Calculated properties

compound, space group, theory, result
triclinic NaAg2UCl8, P-1, r²SCAN+U, effective DOS Nv (T = 300 K) 1.3e+21 per cm³; ΔE to next VB (same spin) 0.22 eV; energy spacing ΔE between the α- and β-spin valence-band tops 0.02 eV
cubic RbLi4Cu3F12, Im-3, r²SCAN, absorption cross section per unit volume of a small sphere in water from 400 to 700 nm 1.9 μm²/μm³; absorption cross section per unit volume of a small sphere in water from 700 to 1350 nm 0.39 μm²/μm³
Ca4GeI4, C2/m, r²SCAN+rVV10, electron density-of-states effective mass 0.86 mₑ; conduction-band effective DOS at 300 K 2e+19 per cm³; ΔE to next CB 0.71 eV; mh* 0.87 mₑ; hole density-of-states effective mass 2.2 mₑ; effective DOS Nv (T = 300 K) 8e+19 per cm³
Cs3NaTi2Cl9, C2/m, r²SCAN+U+rVV10, Ti 3d partial density of states at the Fermi level per eV per Ti atom 1.18; Cl 3p partial density of states at the Fermi level per eV per Cl atom 0.043
monoclinic copper germanium telluride, Cc, r²SCAN+rVV10, total DOS at the Fermi energy calculated with SOC 0.08 per eV per atom
monoclinic HfNbO4, P2_1/c, r²SCAN, magnitude of e²qQ/h at the Nb site 42.6 MHz; highest Nb NQR frequency 7.01 MHz
monoclinic strontium disulfide, C2/c, r²SCAN+rVV10, a-axis electron effective mass 0.17 mₑ; electron effective mass along b 0.64 mₑ; effective electron mass along c* 8.9 mₑ
tetragonal DyAu2Si2, I4/mmm, r²SCAN, lightness in the CIE L*a*b* color space 76; a* value -1; CIELAB yellow-blue coordinate b* -1; C*ab 2
monoclinic La2UPuN4, P2/m, r²SCAN, heat of formation -1.6 eV per atom
NaTeO2Br, P21/m, r²SCAN, heat of formation -1.3 eV per atom
triclinic Co2Ru2Ir5, P-1, r²SCAN, modulus of rigidity 189 GPa; E-modulus 472 GPa; Poisson's ratio σ 0.25; D_calc 17.7 g/cc; inverse volume compressibility 314 GPa; universal anisotropy index (5G_V/GR + KV/KR − 6) 0.35
orthorhombic ScHf2Co, Cmcm, r²SCAN, net spin magnetic moment including spin–orbit interaction 0.27 μB per formula unit
La2Pd3CuGa4, P-4m2, r²SCAN, mean atomic volume 19 Å³ per atom
tetragonal CrNi2Ir, P4/mmm, r²SCAN, principal component of the electric field gradient at the chromium site 1.89 ×10²¹ V/m²; Cr-site field-gradient asymmetry parameter 0.00; magnitude of e²qQ/h at the Cr site 6.86 MHz; highest Cr NQR frequency 3.43 MHz; principal component of the electric field gradient at the nickel site -1.59 ×10²¹ V/m²; Ni-site field-gradient asymmetry parameter 0.33
tetragonal La2Ir4InSn3, P-4m2, r²SCAN, density of states at the Fermi level 0.66 per eV per atom
triclinic C8H6CrO4, P-1, r²SCAN+rVV10, principal component of the electric field gradient at the chromium site -4.11 ×10²¹ V/m²; Cr-site field-gradient asymmetry parameter 0.83; magnitude of e²qQ/h at the Cr site 14.9 MHz; highest Cr NQR frequency 8.28 MHz